DFT results

P2Br4 in P-1, triclinic by r²SCAN+rVV10 shifted to the HSE06 gap -> refractive index at 589 nm in a direction 24° from the a axis 1.95, index of refraction at 589 nm for light polarized 37° from the c-axis 2.19, refractive index at 589 nm in a direction 16° from the b axis 2.33
TlAs3O8 in P-3, trigonal by r²SCAN shifted to the HSE06 gap -> real part of the refractive index at 589 nm with the electric field perpendicular to c 1.87, index of refraction for c-polarized light (589 nm) 1.91
SmBiNi2O6 in R3 by r²SCAN+U shifted to the HSE06 gap -> real part of the refractive index at 589 nm with the electric field perpendicular to c 2.51, index of refraction for c-polarized light (589 nm) 2.33
CaLaCuTeSe2 in Cmcm by r²SCAN+rVV10 shifted to the HSE06 gap -> RI at 589 nm (along a) 2.97, nb(589 nm) 2.98, index of refraction for c-polarized light (589 nm) 3.01
C38H32O4Si4 in P-1, triclinic by r²SCAN+rVV10 shifted to the HSE06 gap -> refractive index at 589 nm in a direction 35° from the b axis 1.69, index of refraction at 589 nm for light polarized 26° from the c-axis 1.83, refractive index at 589 nm in a direction 28° from the a axis 2.09
Li2V3O6 in P1, triclinic by r²SCAN+U shifted to the HSE06 gap -> refractive index at 589 nm in a direction 35° from the b axis 2.09, refractive index at 589 nm nearly normal to the bc plane 3.01, index of refraction at 589 nm for light polarized 49° from the c-axis 5.50
CsGaCr2O8 in C2/m, monoclinic by r²SCAN shifted to the HSE06 gap -> refractive index at 589 nm nearly normal to the bc plane 2.00, nb(589 nm) 2.04, index of refraction at 589 nm for light polarized 5° from the c-axis 2.05
Cs2La2HfS6 in C2/m, monoclinic by r²SCAN+rVV10 shifted to the HSE06 gap -> refractive index along c* at a wavelength of 589 nm 2.18, RI at 589 nm (along a) 2.35, nb(589 nm) 2.35
Na2CaBiH in P4/mmm, tetragonal by r²SCAN shifted to the HSE06 gap -> real part of the refractive index at 589 nm with the electric field perpendicular to c 3.92, index of refraction for c-polarized light (589 nm) 3.07
C8H9BrF3NO in P1, triclinic by r²SCAN+rVV10 shifted to the HSE06 gap -> refractive index at 589 nm nearly normal to the ab plane 1.60, refractive index at 589 nm in a direction 6° from the a axis 1.66, refractive index at 589 nm in a direction 21° from the b axis 1.74
TlNiInBr6 in P312 by r²SCAN+U+rVV10 shifted to the HSE06 gap -> real part of the refractive index at 589 nm with the electric field perpendicular to c 2.09, index of refraction for c-polarized light (589 nm) 2.10
Cd2GeBr6 in P-31m, trigonal by r²SCAN+rVV10 shifted to the HSE06 gap -> real part of the refractive index at 589 nm with the electric field perpendicular to c 2.27, index of refraction for c-polarized light (589 nm) 2.20
NiPd2F9 in P321 by r²SCAN+U shifted to the HSE06 gap -> real part of the refractive index at 589 nm with the electric field perpendicular to c 1.42, index of refraction for c-polarized light (589 nm) 0.86
CuMg30ZnO32 in P4/mmm, tetragonal by r²SCAN shifted to the HSE06 gap -> real part of the refractive index at 589 nm with the electric field perpendicular to c 1.67, index of refraction for c-polarized light (589 nm) 1.65
Sb2S3 in C2/m by r²SCAN+rVV10 shifted to the HSE06 gap -> index of refraction at 589 nm for light polarized 28° from the c-axis 3.19, refractive index at 589 nm in a direction 36° from the a axis 3.96, nb(589 nm) 4.15 [experiment: Sb2S3 (Pnma): refractive index 3.308 (at 1550 nm, crystalline state, ellipsometry)]
CsGdCdSe3 in Cmcm by r²SCAN+rVV10 shifted to the HSE06 gap -> RI at 589 nm (along a) 2.49, nb(589 nm) 2.35, index of refraction for c-polarized light (589 nm) 2.51